Simulation summary

Q: What does r2SCAN+rVV10 give for tetragonal MgHgSi2As4 in I-4?
A: The D_calc is 5.15 g/cm³, the decomposition energy (negative if stable) is 18 meV atom⁻¹ and the cohesive energy is 3.28 eV/atom.

Task: estimate the DFT-r2SCAN result for orthorhombic LiBO2 in Pnma.
Answer: D_calc 2.16 g/cm³, decomposition energy (negative if stable) 22 meV atom⁻¹ and cohesive energy 5.90 eV/atom
As measured, LiBO2 (phase not stated) has a density of 2.18 g/cm³ (298 K, monoclinic).

Q: What does DFT-r2SCAN give for monoclinic TiNb4MoSn2 in Pm?
A: The D_calc is 8.64 g/cm³, the decomposition energy (negative if stable) is 38 meV atom⁻¹, the cohesive energy is 5.54 eV/atom and the density of states at the Fermi energy is 1.09 per eV per atom.

Q: What does r2SCAN+rVV10 give for orthorhombic NaGaAs4 in Pnma?
A: The D_calc is 4.68 g/cm³, the decomposition energy (negative if stable) is 9 meV atom⁻¹ and the cohesive energy is 3.06 eV/atom.

Q: What does DFT-r2SCAN give for SnGeO4 in Cmmm?
A: The D_calc is 6.62 g/cm³, the decomposition energy (negative if stable) is 51 meV atom⁻¹ and the cohesive energy is 4.88 eV/atom.

Task: estimate the DFT-r2SCAN result for tetragonal ZnWMoO6 in P42nm.
Answer: D_calc 7.46 g/cm³, decomposition energy (negative if stable) 82 meV atom⁻¹ and cohesive energy 5.62 eV/atom

Q: What does DFT-r2SCAN give for CaNiAl4Ge2 in R-3m?
A: The D_calc is 3.86 g/cm³, the decomposition energy (negative if stable) is 32 meV atom⁻¹ and the density of states at the Fermi energy is 0.38 per eV per atom.

Task: estimate the DFT-r2SCAN result for hexagonal GaAl6Sb7 in P63.
Answer: D_calc 4.38 g/cm³, decomposition energy (negative if stable) 10 meV atom⁻¹ and cohesive energy 3.27 eV/atom